crystal  space group  case  theory  remark  result
amorphous ternary oxide containing gallium and zinc in a mole ratio of 5 to 1  -  O atom (bonded to 2 Ga and 2 Zn; 3.17 Å from the defect) at an O vacancy holding one H (charge -1; as H on metal; the missing O was bonded to 3 Ga; nearest metals Ga at 1.6 Å, Ga at 1.7 Å, Ga at 2.2 Å, Ga at 3.2 Å and Ga at 3.3 Å)  LAK on r2SCAN geometries  such values missed their lab check; a learned potential made the glass; metals trap two of the electrons; the sign means little, as η is near 1  quadrupole coupling C_Q of ¹⁷O -2.58 MHz
OH-terminated α-cristobalite SiO₂(101) bearing 4.9 single Si–OH groups per square nanometer  -  N atom (in a molecule with no bond to the surface; bonded to C and W; one of 2 alike) of intact adsorbed W(NtBu)2(NMe2)2, adsorption density 0.61 nm⁻²  PBEsol ΔSCF on r2SCAN+rVV10 geometries  not checked against measurements  core-level N 1s binding-energy shift (relative to N bonded to C and W in gaseous W(NtBu)2(NMe2)2) 0.57 eV
one N2 molecule on free-standing graphene with a divacancy  -  chemisorbed  r2SCAN+rVV10  bonds of the sheet break open; one such state, which may not be the lowest  largest displacement of an atom of the sheet 0.35 Å; net spin moment 0.00 μB
pristine W(110)  -  ordered monolayer of the carboxylic acid C7H5F9O2 (R-COOH → RCOO* + ½ H2, R = 1H,1H,2H,2H-perfluorohexyl), grafting density 3.54 molecules/nm², 1 per simulation cell  optB88-vdW on rev-vdW-DF2 geometries  not checked against measurements; noisy by about 0.05 eV  work function of the uncoated surface 5.06 eV
amorphous ternary oxide containing gallium and zinc in a mole ratio of 1 to 1  -  Ga atom (neighbours O at 1.80, 1.87 and 1.94 Å; H at 1.61 Å; nearest metal Ga at 3.19 Å; 1.61 Å from the defect) at an O vacancy holding two H (charge +2; as one H on metal and a hydroxyl; the missing O was bonded to 2 Ga and 1 Zn; nearest metals Ga at 1.8 Å, Zn at 2.2 Å, Ga at 2.9 Å, Zn at 3.1 Å and Ga at 3.2 Å)  r²SCAN  not checked against measurements; a learned potential made the glass; without the cell's charged background, about 0.2 eV higher per unit of positive charge; with the core hole its sign may differ  initial-state Ga 1s binding-energy shift (relative to its element's mean in the defect-free film) 0.66 eV; initial-state Ga 1s binding-energy shift (relative to the same atom without the defect) 0.45 eV
amorphous In2O3  -  H atom (of a hydroxyl; nearest O at 0.980 and 1.92 Å; its O has In at 2.23 Å (which has 5 O), In at 2.31 Å (5 O), In at 2.38 Å (5 O)) at interstitial H (charge +1; as a hydroxyl; nearest metals In at 2.6 Å, In at 2.7 Å, In at 2.8 Å, In at 2.9 Å and In at 2.9 Å)  LAK on r2SCAN geometries  such values missed their lab check, which had only other elements; a learned potential made the glass  quadrupole coupling C_Q of ²H 0.246 MHz; field-gradient asymmetry η 0.08
normal As-As bond close to the interface between Al₂O₃ and the As-terminated In₀.₅Ga₀.₅As(001) surface  -  1.2 Å into the In0.5Ga0.5As from interface 1, the upper As-terminated (001) face of In0.5Ga0.5As against Al2O3, total charge 0, reaction: among the atoms of As-As + NH3, a step that breaks As-Al, O-Al and N-H and forms As-H  HSE06  one path at one site in one model; the reactants have a lower arrangement; the products have a lower arrangement; not checked against measurements  reaction energy (final less initial state) 0.24 eV
quartz-type GeO₂  -  Be_Ge  HSE06  -  distance from the Be atom to its nearest neighbour, O (charge +4) 1.68 Å; displacement of the Be atom from the lattice site (charge +4) 2.58 Å; distance from the Be atom to its nearest neighbour, O (charge +3) 1.52 Å; displacement of the Be atom from the lattice site (charge +3) 2.41 Å; distance from the Be atom to its nearest neighbour, O (charge +2) 1.45 Å; displacement of the Be atom from the lattice site (charge +2) 0.73 Å
sinoite (Si₂ON₂)  -  Bi_Si  r2SCAN with HSE06 band edges  spin-orbit coupling matters here, and is left out; an unsure finite-size correction; the host's gap may be too narrow; this method missed its lab check  transition level above valence band (-1/-3) 5.65 eV; transition level below conduction band (-1/-3) 0.96 eV; transition level above valence band (-3/-4) 5.96 eV; transition level below conduction band (-3/-4) 0.66 eV
N on O's site in amorphous Ga-Zn oxide (Ga:Zn = 1:5)  -  at an O site originally bonded to Zn at 1.93 Å, Zn at 1.95 Å, Zn at 1.95 Å, Zn at 2.02 Å  DD-PBE0  a learned potential made the glass; not checked against measurements, and a related check on crystals missed; one site in one model  reaction energy of filling the O vacancy (negative if favourable) (from ½N2, charge +2 when empty and -1 when filled, Fermi level at the conduction band minimum) -3.36 eV
GaN (gallium nitride)  -  Ge_Ga-F_N associate, total spin moment of 0 μB in the +3 charge state and 1 μB in the +2 charge state  r²SCAN  one charge is never the lowest (negative U); the pair isn't bound at some charges; one vibration describes it poorly; such barriers missed their lab check, and real ones can be far lower  classical capture barrier from the configuration-coordinate curves (hole capture at charge +2) 0.05 eV
ZrSi₂ (zirconium silicide)  Cmcm, No. 63  randomly placed C atoms on Si sites, 9% of Si sites, equivalent to 5.9 per 100 total lattice sites, no thermal vibrations, isotropic average  LDA + Kubo-Greenwood on PBEsol geometries  over 15% unsure, as the sampled cells differ  residual resistivity 98.4 μΩ cm; residual resistivity per defect concentration 17 μΩ cm per % of sites
non-crystalline Si₃N₄ with surface concentrations [NH₂] = 4.3 nm⁻² and [NH] = 4.3 nm⁻²  -  etch step (*N)3Si(NH2) + HCl(g) → (*N)3SiCl + NH3(g) (HCl replacing NH2), at the silicon atom originally bound to nitrogen at 1.72, 1.75, 1.77 and 1.77 Å, with the 1.72 Å bond being cleaved, 1.16 nm² slab model  r2SCAN+rVV10  not checked against measurements; its edge-sharing tetrahedra may be unusually reactive; one patch of a glass that a learned potential made; one site of one small amorphous model; the surface is metastable, as it has a lower form  reaction energy (from the separated reactants to the separated products) -0.59 eV; reaction energy (from the separated reactants to the adsorbed products, before desorption) -1.01 eV; desorption energy of the gaseous product 0.42 eV
hydroxylated hexagonal La₂O₃(0001) at a coverage of 10.0 OH per nm²  -  band of the O-H stretch of hydrogen-bonded OH bonded to two La (one mode per cell) at the reacting site before the step O-H* + MoO2Cl2 → O-MoO2Cl* + HCl, slab model with a cell area of 1.2 nm²  r2SCAN+rVV10  one of several forms of this termination  mean length of the stretching bonds 0.969 Å; Cartesian force constant between the bond's two atoms (along the bond) 46.5 eV/Å²; hydrogen-bond length from H to O 2.12 Å
CHCCH adsorbed on Ni/Si-terminated NiSi(111) precovered with 13.0 O per nm²  -  1.16 nm² cell  rev-vdW-DF2  the surface itself rearranges; the layer rearranges into a lower form than its reference; the layer has a lower arrangement that the search missed; may include a further rebuilding of the surface  net Bader charge on the adsorbate -2.74 e; work function change on adsorption -0.45 eV; highest harmonic wavenumber of the adsorbate 3047 cm-1
amorphous InGaZnO4 (cooled at 270 K/ps)  -  O vacancy holding one H (charge 0; as H on metal; the missing O was bonded to 2 In and 1 Ga; nearest metals Ga at 1.9 Å, In at 2.3 Å, Zn at 2.7 Å, In at 2.7 Å and In at 3.6 Å)  HSE06 on r2SCAN geometries  not checked against measurements; a learned potential made the glass; it may ionize in a larger cell; this form is never the stable one in HSE06  standard deviation of the whole ESR pattern from In, Ga and H hyperfine splittings 170.4 mT; standard deviation of the whole ESR pattern from In, Ga and H hyperfine splittings (without the nucleus that adds most) 25.7 mT; participation ratio of the spin (as a share of a cell of about 170 atoms) 0.018